Computed values

methylated amorphous SiO2 (a model of SiOCH), with 2.8 Si-CH3 and 1.4 OH per nm², reaction OH* + APTES → C9H22NO3Si* + H2O (APTES = (3-aminopropyl)triethoxysilane), 1.45 nm² cell by r2SCAN+rVV10 (remark: this method missed its lab check on barriers; one patch of a glass that a learned potential made; the slab may have a lower form) -> barrier height measured from the adsorbed state 1.69 eV, transition-state energy relative to the separated reactants 0.26 eV
otherwise hydrogen-covered silicon (110) surface, reaction SiH2Cl2(g) → SiHCl2* + H* (dissociative adsorption; SiHCl2 goes to the Ge atom and H to the Si atom) at two bonded surface atoms (bare Si and bare Ge), 1.25 nm² simulation cell by HSE06-D3(BJ)//r2SCAN+rVV10 with a ωB97M-V cluster correction (remark: r2SCAN+rVV10 missed its lab check on barriers) -> ΔE‡ (from the adsorbed state) 0.53 eV, transition-state energy relative to the separated reactants 0.04 eV, activation energy for the back reaction 2.32 eV, overall activation energy, largest rise from any state to a later one 0.53 eV
hydrogen-terminated Si(001)-2×1 surface, reaction H* + H* → H2(g) (recombinative desorption; both atoms leave one Si atom) with both atoms from the first of two neighbouring top atoms that aren't dimerised (SiH-H and SiH-H), 2.36 nm² simulation cell by HSE06-D3(BJ)//r2SCAN+rVV10 (remark: r2SCAN+rVV10 missed its lab check on barriers) -> forward activation energy 1.98 eV, Ea,rev (from adsorbed products) 0.14 eV
a-Al2O3 with an OH site density of 7.2 sites/nm², reaction GaCl3 → GaCl2* + Cl*, 1.11 nm² periodic slab model by r2SCAN+rVV10 (remark: this method missed its lab check on barriers; a higher saddle may lie on the way; includes a surface proton's move; one patch of a glass that a learned potential made; other bonds change too; the slab has a lower form) -> barrier height measured from the adsorbed state 0.44 eV
amorphous WO3 with 4.1 OH per nm² (a model of tungsten's native oxide), reaction Ru(EtCp)2 → C14H17Ru* + H* (by C-H scission; Ru(EtCp)2 = bis(ethylcyclopentadienyl)ruthenium), 1.46 nm² cell by rev-vdW-DF2//r2SCAN+rVV10 (remark: r2SCAN+rVV10 missed its lab check on barriers; a higher saddle may lie on the way; an unconfirmed saddle; one patch of a glass that a learned potential made) -> barrier height measured from the adsorbed state 1.56 eV, transition-state energy relative to the separated reactants 0.59 eV
a-HfO2 with an OH site density of 6.7 sites/nm², reaction O-H* + GeH4 → O-GeH3* + H2, 1.19 nm² periodic slab model by r2SCAN+rVV10 (remark: this method missed its lab check on barriers; one patch of a glass that a learned potential made) -> barrier height measured from the adsorbed state 1.50 eV, transition-state energy relative to the separated reactants 1.09 eV
β-Si3N4(0001) with 6.0 NH2 and 6.0 NH per nm², reaction N-H* + Si2H6 → N-SiH3* + SiH4 (first ligand exchange), 1.50 nm² cell by ωB97M-V//r2SCAN+rVV10 (remark: r2SCAN+rVV10 missed its lab check on barriers) -> ΔE‡ (from the adsorbed state) 1.43 eV, transition-state energy relative to the separated reactants 1.01 eV, Ea,rev (from adsorbed products) 2.08 eV, overall barrier height, largest energy difference between any state and a later, higher one, counting desorption 1.43 eV